amorphous Al2O3 with 7.2 OH per nm², reaction [C5H7O2]* + Mo(NtBu)2(NMe2)2 → NMe2* + [C5H7O2]Mo(NtBu)2(NMe2)* (Mo(NtBu)2(NMe2)2 = bis(tert-butylimido)bis(dimethylamido)molybdenum) at a full inhibitor layer of acetylacetone (enol) (bound by Hacac + OH* → C5H7O2* + H2O; 3.6 per nm²), less one molecule per cell,, 1.11 nm² cell, gas at 10 Pa
functional: transition-state theory on HSE06-D3(BJ)//r2SCAN+rVV10
remark: not checked against measurements; a lower path may exist; crowded by its periodic images; one patch of a glass that a learned potential made; the product can fall back, so it assumes a further step that takes 1 s; the slab has a lower form; with estimated vibrations
log10 of the net rate per site in s⁻¹ at 150 °C, ignoring competing reactions: -31.1
log10 of the net rate per site in s⁻¹ at 250 °C, ignoring competing reactions: -28.2
log10 of the net rate per site in s⁻¹ at 350 °C, ignoring competing reactions: -27.0

a-SiO2 with an OH site density of 4.1 sites/nm², reaction Mo(CO)6 → Mo(CO)5* + CO at a full inhibitor layer of trimethoxy(phenyl)silane (bound by SiPh(OMe)3 + H* → SiC8H11O2* + CH4O; 2.1 per nm²), less one molecule per cell,, 1.45 nm² cell, gas at 10 Pa
functional: transition-state theory on optB88-vdW//r2SCAN+rVV10
remark: not checked against measurements; one patch of a glass that a learned potential made; the reference layer relaxed to a lower form; the slab has a lower form; with estimated vibrations
log10 of the net rate per site in s⁻¹ at 150 °C, ignoring competing reactions: -4.4
log10 of the net rate per site in s⁻¹ at 250 °C, ignoring competing reactions: -3.6
log10 of the net rate per site in s⁻¹ at 350 °C, ignoring competing reactions: -3.1

amorphous Si3N4 with 4.3 × 10¹⁴ F/cm² and 4.3 × 10¹⁴ NH/cm², reaction F* + aniline → NHPh* + HF, 1.16 nm² cell, gas at 10 Pa
functional: transition-state theory on rev-vdW-DF2//r2SCAN+rVV10
remark: this method missed its lab check on sticking probabilities; its edge-sharing tetrahedra may be unusually reactive; one patch of a glass that a learned potential made; the slab has a lower form; with estimated vibrations
log10 of the net rate per site in s⁻¹ at 150 °C, ignoring competing reactions: -10.1
log10 of the net rate per site in s⁻¹ at 250 °C, ignoring competing reactions: -8.4
log10 of the net rate per site in s⁻¹ at 350 °C, ignoring competing reactions: -7.3
log10 of the net rate per site in s⁻¹ at 450 °C, ignoring competing reactions: -6.4

W(110) (clean surface), reaction MoCp2H2 → MoH(C5H5)2* + H* (MoCp2H2 = bis(cyclopentadienyl)dihydridomolybdenum) at a full inhibitor layer of butanethiol (bound by BuSH → C4H9* + S* + ½ H2; 2.7 per nm²), 1.48 nm² cell, gas at 10 Pa
functional: transition-state theory on rev-vdW-DF2//r2SCAN+rVV10
remark: not checked against measurements; a spectator ligand has slipped on or left its metal; an unconfirmed saddle; assumes that the H is carried off; the inhibitors move aside, over an unknown barrier; the top may be a constrained point on the way into the layer; with estimated vibrations
log10 of the net rate per site in s⁻¹ at 150 °C, ignoring competing reactions: -1.5
log10 of the net rate per site in s⁻¹ at 250 °C, ignoring competing reactions: -1.4
log10 of the net rate per site in s⁻¹ at 350 °C, ignoring competing reactions: -1.3

a-HfO2 with an OH site density of 6.7 sites/nm², reaction O-[C3H9Si]* + Ru(EtCp)2 → O-Ru(EtCp)* + [C3H9Si]EtCp (Ru(EtCp)2 = bis(ethylcyclopentadienyl)ruthenium) at a full inhibitor layer of (dimethylamino)trimethylsilane (bound by SiMe3(NMe2) + H* → SiC3H9* + C2H7N; 2.5 per nm²), 1.19 nm² cell, gas at 10 Pa
functional: transition-state theory on optB88-vdW//r2SCAN+rVV10
remark: not checked against measurements; from a constrained structure, not a true saddle; one patch of a glass that a learned potential made; the final products' energy is unknown; with estimated vibrations
log10 of the net rate per site in s⁻¹ at 150 °C, ignoring competing reactions: -47.9
log10 of the net rate per site in s⁻¹ at 250 °C, ignoring competing reactions: -39.1
log10 of the net rate per site in s⁻¹ at 350 °C, ignoring competing reactions: -33.1

Cu(111) (clean surface), reaction [C6H5S]* + Ru(tmm)(CO)3 → [C6H5S]Ru(tmm)(CO)2* + CO (Ru(tmm)(CO)3 = tricarbonyl(trimethylenemethane)ruthenium) at a full inhibitor layer of benzenethiol (bound by PhSH → C6H5S* + ½ H2; 5.4 per nm²), less one molecule per cell,, 1.48 nm² cell, gas at 10 Pa
functional: transition-state theory on optB88-vdW//r2SCAN+rVV10
remark: not checked against measurements; a lower path may exist; from a constrained structure, not a true saddle; the final products' energy is unknown; with estimated vibrations
log10 of the net rate per site in s⁻¹ at 150 °C, ignoring competing reactions: -51.1
log10 of the net rate per site in s⁻¹ at 250 °C, ignoring competing reactions: -41.4
log10 of the net rate per site in s⁻¹ at 350 °C, ignoring competing reactions: -34.9

(2×2)-O/Ru(0001) with 1/4 ML of O at hcp sites, reaction MoO2Cl2 → MoOCl2* + O*, 1.01 nm² cell, gas at 10 Pa
functional: transition-state theory on r2SCAN+rVV10
remark: this method missed its lab check on sticking probabilities; a higher saddle may lie on the way; the product can fall back, so it assumes a further step that takes 1 s; with estimated vibrations
log10 of the net rate per site in s⁻¹ at 150 °C, ignoring competing reactions: -5.9
log10 of the net rate per site in s⁻¹ at 250 °C, ignoring competing reactions: -4.7
log10 of the net rate per site in s⁻¹ at 350 °C, ignoring competing reactions: -3.9
log10 of the net rate per site in s⁻¹ at 450 °C, ignoring competing reactions: -3.3